[r2SCAN+rVV10] Ag3Br6I (P2_1, no. 4): electrons per atom (filled shells, Ag 4d) = 9.8, band centre from the valence band top (filled shells, Ag 4d) = -2.78 eV, electrons per atom (filled shells, I 5p) = 4.4, band centre from the valence band top (filled shells, I 5p) = -3.22 eV, electrons per atom (filled shells, Br 4p) = 5.4, band centre from the valence band top (filled shells, Br 4p) = -2.30 eV
[r2SCAN] Cu-Au-Zn compound CuAu2Zn (P4/mmm, no. 123): electrons per atom (filled shells, Cu 3d) = 9.8, band centre from the Fermi level (filled shells, Cu 3d) = -2.56 eV, electrons per atom (filled shells, Au 5d) = 9.8, band centre from the Fermi level (filled shells, Au 5d) = -4.98 eV, electrons per atom (filled shells, Zn 3d) = 10, band centre from the Fermi level (filled shells, Zn 3d) = -7.86 eV
[r2SCAN] La2Ir4SnGe3 (lanthanum iridium tin germanide) (P-4m2, no. 115): electrons per atom (filled shells, Ge 4p) = 2.8, band centre from the Fermi level (filled shells, Ge 4p) = -3.94 eV
[r2SCAN+rVV10] PdC6N4H8Cl2 (P-1): electrons per atom (filled shells, Pd 4d) = 8.7, band centre from the valence band top (filled shells, Pd 4d) = -1.69 eV, electrons per atom (filled shells, C 2p) = 2.9, band centre from the valence band top (filled shells, C 2p) = -5.05 eV, electrons per atom (filled shells, N 2p) = 3.3, band centre from the valence band top (filled shells, N 2p) = -5.96 eV
[r2SCAN+U] Ge2VO6 (C2/c): electrons per atom (filled shells, Ge 4s) = 0.5, band centre from the valence band top (filled shells, Ge 4s) = -8.78 eV, electrons per atom (filled shells, Ge 4p) = 0.9, band centre from the valence band top (filled shells, Ge 4p) = -5.58 eV, electrons per atom (filled shells, V 3d) = 2.9, band centre from the valence band top (filled shells, V 3d) = -3.64 eV
[r2SCAN] Mg2Ni5ZnB2 (magnesium nickel zinc boride) (P4/mbm, no. 127): electrons per atom (filled shells, Ni 3d) = 8.9, band centre from the Fermi level (filled shells, Ni 3d) = -2.45 eV, electrons per atom (filled shells, Zn 3d) = 9.9, band centre from the Fermi level (filled shells, Zn 3d) = -7.45 eV, electrons per atom (filled shells, B 2p) = 2.9, band centre from the Fermi level (filled shells, B 2p) = -4.66 eV
[r2SCAN] O5SbTl5 (Cmc2_1, no. 36): electrons per atom (filled shells, Tl 6s) = 1.6, band centre from the valence band top (filled shells, Tl 6s) = -3.75 eV, electrons per atom (filled shells, Tl 6p) = 0.8, band centre from the valence band top (filled shells, Tl 6p) = -2.85 eV, electrons per atom (filled shells, Sb 5s) = 0.7, band centre from the valence band top (filled shells, Sb 5s) = -8.05 eV
[r2SCAN] Mn-Ni-Al compound MnNiAl2 (P4/mmm, no. 123): electrons per atom (filled shells, Mn 3d) = 5.9, band centre from the Fermi level (filled shells, Mn 3d) = -2.37 eV, electrons per atom (filled shells, Ni 3d) = 9.0, band centre from the Fermi level (filled shells, Ni 3d) = -2.49 eV, electrons per atom (filled shells, Al 3p) = 2.4, band centre from the Fermi level (filled shells, Al 3p) = -4.22 eV
[r2SCAN] FO8PaS2 (P-3m1, no. 164): electrons per atom (filled shells, O 2p) = 4.7, band centre from the valence band top (filled shells, O 2p) = -2.91 eV, electrons per atom (filled shells, F 2p) = 5.4, band centre from the valence band top (filled shells, F 2p) = -3.27 eV
[r2SCAN] Nb-Co-Ga compound NbCoGa5 (P4/mmm, no. 123): electrons per atom (filled shells, Nb 4d) = 4.5, band centre from the Fermi level (filled shells, Nb 4d) = -3.06 eV, electrons per atom (filled shells, Co 3d) = 8.1, band centre from the Fermi level (filled shells, Co 3d) = -2.15 eV, electrons per atom (filled shells, Ga 4s) = 1.0, band centre from the Fermi level (filled shells, Ga 4s) = -7.46 eV
[r2SCAN] Ba-Zn-Ga compound BaZnGa3 (I4mm, no. 107): electrons per atom (filled shells, Ga 4p) = 2.5, band centre from the Fermi level (filled shells, Ga 4p) = -2.81 eV
[r2SCAN+rVV10] BaGeK2Se4 (I-42m, no. 121): electrons per atom (filled shells, Ge 4p) = 2.3, electrons per atom (filled shells, Se 4p) = 4.9, band centre from the valence band top (filled shells, Se 4p) = -1.39 eV